Computed values

At the r²SCAN+rVV10 with HSE06 band edges level, monolayer MoTe2 on Rh(111) (remark: this method failed a lab check: a barrier's change between two contacts, against spectra) shows an Ec − EF at the interface of 0.802 eV and an EF − Ev at the interface of 0.574 eV.
At the r²SCAN+rVV10 with HSE06 band edges level, the Bi2Se3/HfSeS vdW heterojunction shows a conduction band offset ΔEc (positive if lower in HfSeS) of -0.694 eV.